{"compound": "silver(I) fluorosulfate (AgSO₃F)", "space_group": "P2₁", "system": "free carriers (electrons)", "method": "r2SCAN + SOC", "thermopower at 600 K for a doping level of 1e+18 cm⁻³ [μV K⁻¹]": -503, "thermopower at 600 K for a doping level of 1e+19 cm⁻³ [μV K⁻¹]": -307, "thermopower at 600 K for a doping level of 1e+20 cm⁻³ [μV K⁻¹]": -130}
{"compound": "Sn3O4", "space_group": "Pbam", "system": "at 300 K", "method": "r2SCAN", "phonon thermal conductivity in the a direction inside one 100 nm grain [W m⁻¹ K⁻¹]": 1.6, "κL along b in a single 100 nm grain [W m⁻¹ K⁻¹]": 2.9, "c-axis lattice thermal conductivity of a single 100 nm grain [W m⁻¹ K⁻¹]": 8.7}
{"compound": "Zn₃InGaO₆", "space_group": "R3m", "system": "300 K", "method": "r2SCAN", "lattice contribution to the thermal conductivity parallel to a [W m⁻¹ K⁻¹]": 28, "LTC along the b-axis [W m⁻¹ K⁻¹]": 28, "κL along c [W m⁻¹ K⁻¹]": 14}
{"compound": "CaTaWO₆", "space_group": "P4₂nm", "method": "r2SCAN+U", "maximum phonon frequency [1/cm]": 870, "DOS-weighted average phonon frequency ωav [1/cm]": 364, "TD derived from the average phonon frequency [K]": 699, "max. phononic bandgap width [1/cm]": 28, "zero-point energy (ZPE) [meV/atom]": 67.7, "isochoric specific heat capacity (298 K) [J/(g K)]": 0.340}